formula	case	method	remark	result
O + AlH(CH3)2 → OH + AlH(CH2)(CH3) (abstraction, gas phase)	-	ωB97X-D3(BJ)	-	Δ‡S at 298 K and 1 bar (triplet path, vs. separated reactants) -115.7 J/(mol K); ZPE(TS) − ZPE(separated reactants) for the triplet channel -13.6 kJ/mol
the gas-phase protolysis SiCl(CH3)3 + HBr → SiBrCl(CH3)2 + CH4	-	ωB97X-D3(BJ)	-	Δ‡S at 298 K and 1 bar (singlet PES, referenced to separated reactants) -145.3 J/(mol K); ΔE_ZPE (singlet TS minus separated reactants) 8.1 kJ/mol
vapor-phase ligand metathesis of SiH3I with BH3 giving SiH4 and BH2I	-	ωB97X-D3(BJ)	-	Δ‡S at 298 K and 1 bar (singlet PES, referenced to separated reactants) -138.5 J/(mol K); ΔE_ZPE (singlet TS minus separated reactants) 13.5 kJ/mol
gas-phase insertion WH2Cp2 + SiHCl → WH(SiH2Cl)Cp2	-	ωB97X-D3(BJ)	-	Δ‡S at 298 K and 1 bar (singlet PES, referenced to separated reactants) -169.6 J/(mol K); ΔE_ZPE (singlet TS minus separated reactants) 5.7 kJ/mol
formation of RhH(CH3O)Cl(PF3) from RhCl(PF3) and CH3OH by gas-phase oxidative addition	-	ωB97X-D3(BJ)	-	Δ‡S at 298 K and 1 bar (triplet path, vs. separated reactants) -144.1 J/(mol K); ZPE(TS) − ZPE(separated reactants) for the triplet channel -10.9 kJ/mol
gas-phase ligand exchange via proton transfer Co(CH2CHCH2)(CO)3 + (CH3)3CNH2 → Co((CH3)3CNH)(CO)3 + CH3CHCH2	-	ωB97X-D3(BJ)	-	Δ‡S at 298 K and 1 bar (triplet path, vs. separated reactants) -145.1 J/(mol K); ZPE(TS) − ZPE(separated reactants) for the triplet channel -20.8 kJ/mol
the gas-phase silylation Ni(CH2CHCH2)Cp + SiHCl3 → Ni(SiCl3)Cp + CH3CHCH2	-	ωB97X-D3(BJ)	-	Δ‡S at 298 K and 1 bar (singlet PES, referenced to separated reactants) -166.6 J/(mol K); ΔE_ZPE (singlet TS minus separated reactants) -0.1 kJ/mol
gas-phase formation of Ta(PH2)Br4 and HBr from TaBr5 and PH3 by protonolysis	-	ωB97X-D3(BJ)	-	Δ‡S at 298 K and 1 bar (singlet PES, referenced to separated reactants) -150.7 J/(mol K); ΔE_ZPE (singlet TS minus separated reactants) -1.1 kJ/mol
vapor-phase ligand metathesis of Ti(CH3)Cl3 with SiCl4 giving TiCl4 and SiCl3CH3	-	ωB97X-D3(BJ)	-	Δ‡S at 298 K and 1 bar (singlet PES, referenced to separated reactants) -193.7 J/(mol K); ΔE_ZPE (singlet TS minus separated reactants) 7.4 kJ/mol
the gas-phase protolysis Ru(CH3O)F4 + CH3OH → Ru(CH3O)2F3 + HF	-	ωB97X-D3(BJ)	spin-contaminated	ΔS‡(298 K, 1 bar) relative to separated reactants on the doublet surface -185.5 J/(mol K); ΔZPE‡ (doublet, relative to separated reactants) -2.8 kJ/mol
the gas-phase reaction Ru(acac)2(CO) + SiH3OH → RuH(OSiH3)(acac)2(CO)	second reactant: a molecular model of a lone silanol, in its smallest model; surface modeled: silica; acac: acetylacetonate	ωB97X-D3(BJ)	-	Δ‡S at 298 K and 1 bar (singlet PES, referenced to separated reactants) -185.5 J/(mol K); ΔE_ZPE (singlet TS minus separated reactants) -1.5 kJ/mol
gas-phase abstraction Rh(EtCp)(CO)2 + O → Rh(cyclo[C(CH2CH2)CHCHCHCH])(CO)2 + OH	-	ωB97X-D3(BJ)	-	Δ‡S at 298 K and 1 bar (triplet path, vs. separated reactants) -135.2 J/(mol K); ZPE(TS) − ZPE(separated reactants) for the triplet channel -15.9 kJ/mol
the gas-phase protolysis NbCp(CO)4 + HCl → NbCl(CO)4 + CpH	-	ωB97X-D3(BJ)	-	Δ‡S at 298 K and 1 bar (singlet PES, referenced to separated reactants) -145.7 J/(mol K); ΔE_ZPE (singlet TS minus separated reactants) 2.1 kJ/mol
gas-phase reaction MoO2Br2 + Si(NH2)4 → MoO2(NH2)Br + SiBr(NH2)3	second reactant: a molecular model of an amino group; surface modeled: silicon nitride	ωB97X-D3(BJ) (ωB97X-V for some structures)	another of the model's groups binds in the highest saddle, which may lie too low	Δ‡S at 298 K and 1 bar (singlet PES, referenced to separated reactants) -202.5 J/(mol K); ΔE_ZPE (singlet TS minus separated reactants) 12.3 kJ/mol
reaction MoOF4(g) + Si2Cl6(g) → MoO(SiCl3)F3(g) + SiCl3F(g)	-	ωB97X-D3(BJ)	-	Δ‡S at 298 K and 1 bar (singlet PES, referenced to separated reactants) -189.8 J/(mol K); ΔE_ZPE (singlet TS minus separated reactants) 3.3 kJ/mol
the gas-phase ligand exchange InCl3 + SiH2I2 → InCl2I + SiH2ClI	-	ωB97X-D3(BJ)	-	Δ‡S at 298 K and 1 bar (singlet PES, referenced to separated reactants) -170.3 J/(mol K); ΔE_ZPE (singlet TS minus separated reactants) 2.8 kJ/mol
gas-phase silylation Co(Me-amd)2 + SiH4 → Co(Me-amd)(SiH3) + HMe-amd	HMe-amd: N,N'-dimethylacetamidine, Me-amd: N,N'-dimethylacetamidinate	ωB97X-D3(BJ)	-	S(TS) − ΣS(separated reactants) at 298 K and 1 bar, quartet path -122.9 J/(mol K); ΔZPE‡, quartet, vs. separated reactants -1.3 kJ/mol
gas-phase formation of MoO2I2 and HBr from MoO2BrI and HI by protonolysis	-	ωB97X-D3(BJ)	-	Δ‡S at 298 K and 1 bar (singlet PES, referenced to separated reactants) -151.0 J/(mol K); ΔE_ZPE (singlet TS minus separated reactants) -2.9 kJ/mol
the gas-phase protolysis SiH2I2 + CH3C(O)OH → SiHI2OC(CH3)(O) + H2	-	ωB97X-D3(BJ)	-	Δ‡S at 298 K and 1 bar (singlet PES, referenced to separated reactants) -176.2 J/(mol K); ΔE_ZPE (singlet TS minus separated reactants) -4.3 kJ/mol
the gas-phase silylation HfI4 + SiHCl3 → Hf(SiCl3)I3 + HI	-	ωB97X-D3(BJ)	-	Δ‡S at 298 K and 1 bar (singlet PES, referenced to separated reactants) -162.7 J/(mol K); ΔE_ZPE (singlet TS minus separated reactants) -7.2 kJ/mol
gas-phase abstraction Sc(acac)3 + CH3 → Sc(CH3C(O)CHC(CH2)O)(acac)2 + CH4	acac: acetylacetonate	ωB97X-D3(BJ)	-	ΔS‡(298 K, 1 bar) relative to separated reactants on the doublet surface -137.3 J/(mol K); ΔZPE‡ (doublet, relative to separated reactants) -1.7 kJ/mol
gas-phase formation of Mo(PH2)Cl4 and HCl from MoCl5 and PH3 by protonolysis	-	ωB97X-D3(BJ)	-	ΔS‡(298 K, 1 bar) relative to separated reactants on the doublet surface -157.9 J/(mol K); ΔZPE‡ (doublet, relative to separated reactants) -1.1 kJ/mol
vapor-phase ligand metathesis of RhH(CO)4 with Ga(CH3)3 giving Rh(CH3)(CO)4 and GaH(CH3)2	-	ωB97X-D3(BJ)	-	Δ‡S at 298 K and 1 bar (singlet PES, referenced to separated reactants) -182.9 J/(mol K); ΔE_ZPE (singlet TS minus separated reactants) 1.9 kJ/mol
gas-phase formation of Mo(CH3CH2O)Cl4 and HCl from MoCl5 and CH3CH2OH by protonolysis	-	ωB97X-D3(BJ)	-	ΔS‡(298 K, 1 bar) relative to separated reactants on the doublet surface -182.4 J/(mol K); ΔZPE‡ (doublet, relative to separated reactants) -8.7 kJ/mol
the gas-phase abstraction Al(CH3CH(CH3)O)(CH3)2 + CF3 → Al(CH3C(CH3)O)(CH3)2 + CHF3	-	ωB97X-D3(BJ)	-	ΔS‡(298 K, 1 bar) relative to separated reactants on the doublet surface -182.6 J/(mol K); ΔZPE‡ (doublet, relative to separated reactants) -8.6 kJ/mol
gas-phase protolysis Ni(CH2CHCH2)2 + CH3C(O)OH → Ni(CH2CHCH2)(CH3C(O)O) + CH3CHCH2	-	ωB97X-D3(BJ)	-	Δ‡S at 298 K and 1 bar (singlet PES, referenced to separated reactants) -171.7 J/(mol K); ΔE_ZPE (singlet TS minus separated reactants) -7.5 kJ/mol
reaction MoBr4(g) + SiH2Cl2(g) → Mo(SiHCl2)Br3(g) + HBr(g)	-	ωB97X-D3(BJ) (ωB97X-V for some structures)	-	Δ‡S at 298 K and 1 bar (triplet path, vs. separated reactants) -153.1 J/(mol K); ZPE(TS) − ZPE(separated reactants) for the triplet channel -7.1 kJ/mol
the gas-phase oxidative addition Ru(C6H6) + HF → RuH(C6H6)F	-	ωB97X-D3(BJ) (ωB97X-V for some structures)	-	Δ‡S at 298 K and 1 bar (triplet path, vs. separated reactants) -95.1 J/(mol K); ZPE(TS) − ZPE(separated reactants) for the triplet channel -5.7 kJ/mol
gas-phase formation of SiHI2OCH(CH3)2 and H2 from SiH2I2 and CH3CH(CH3)OH by protonolysis	-	ωB97X-D3(BJ)	-	Δ‡S at 298 K and 1 bar (singlet PES, referenced to separated reactants) -182.4 J/(mol K); ΔE_ZPE (singlet TS minus separated reactants) -6.1 kJ/mol
gas-phase protolysis MoH(CH3O)Cp2 + CH3OH → Mo(CH3O)2Cp2 + H2	-	ωB97X-D3(BJ)	-	Δ‡S at 298 K and 1 bar (singlet PES, referenced to separated reactants) -147.3 J/(mol K); ΔE_ZPE (singlet TS minus separated reactants) -12.9 kJ/mol
gas-phase formation of SiH3Cl and HCl from SiH2Cl2 and H2 by protonolysis	-	ωB97X-D3(BJ)	-	Δ‡S at 298 K and 1 bar (singlet PES, referenced to separated reactants) -111.6 J/(mol K); ΔE_ZPE (singlet TS minus separated reactants) 10.9 kJ/mol
gas-phase reaction Ru(C2H5)Cp(CO)2 + SiCl(OSiH3)3 → Ru(C2H5)Cl(CO)2 + Si(OSiH3)3(cyclo[CHCHCHCHCH])	second reactant: a molecular model of a chloride; surface modeled: silica	ωB97X-D3(BJ)	-	Δ‡S at 298 K and 1 bar (singlet PES, referenced to separated reactants) -248.9 J/(mol K); ΔE_ZPE (singlet TS minus separated reactants) 4.9 kJ/mol